Calculated properties

With HSE06, we obtain for Ti5Si3O (P63/mcm) a density of states within about 0.4 eV of the Fermi level of 0.368 states/eV per atom.

Calculations on the As_Ge defect (site 7 of 7) in monoclinic Ni3Pt5Ge7Si (Pm) (1/21 substitution) with r2SCAN+rVV10 yield a density of states within about 0.4 eV of the Fermi level of 0.305 states/eV per atom.